Calculated properties

We ran r2SCAN on HSE06 geometries on a defect pair of a C-for-Al substitution and a Si-for-Al substitution in corundum (aluminum(III) oxide) (charge +1, spin 1/2, about C3 symmetry, nucleus: Al with 6 O at 1.84 to 1.97 Å, 2.84 Å from the atom with the most spin, mean of 3 alike) and found that its e²qQ/h of ²⁷Al is 5.59 MHz and its net unpaired spin inside the atomic Voronoi polyhedron is 0.001 electrons. When Sc on Al's site next to a vacancy of Al in wurtzite AlN in P63mc (charge -2, spin 1/2, about C1 symmetry, nucleus: Al with 4 N at 1.88 to 1.90 Å, 4.6 Å from the atom with the most spin) is calculated with r2SCAN on HSE06 geometries, the e²qQ/h of ²⁷Al is 2.14 MHz and the net unpaired spin inside the atomic Voronoi polyhedron is 0.004 electrons.